First-principles data

| Compound | Symmetry | Method | Result |
|---|---|---|---|
| Pd$_6$PbSn | P4/mmm, #123 | r2SCAN | heat of formation -0.4 eV per atom |
| Re$_3$H | P-31m, #162 | r2SCAN | magnetic moment 0.0 μB per atom |